Simulation summary

## vanadium tetrafluoride (P2_1/c, monoclinic)
r2SCAN+U+rVV10 results
rate of change of the top mode's frequency with pressure: 1.9 cm-1/GPa
mode gamma of the highest-energy phonon: 0.06
minimum mode Grüneisen parameter for frequencies at or above 50 cm-1: 0.03
incompressibility: 25 GPa